Calculations on ordered NbAs0.25P0.75 (space group Pmm2) (+2% biaxial strain in the (001) plane, other dimensions held) with DFT (r2SCAN) yield a computed band-gap energy of 0.00 eV.
Calculations on 4H-carborundum with PBE0@PBE yield a computed band-gap energy of 3.83 eV. Measurements on it find a band gap of 3.2 eV (4H, 300 K).
Calculations on ordered Hf0.25Ti0.75O2 (space group C2/m) with WC yield a computed band-gap energy of 1.85 eV.
Calculations on BaCdF4 (space group R-3m) with GW (G0W0 from PBE) yield a computed band-gap energy of 6.52 eV.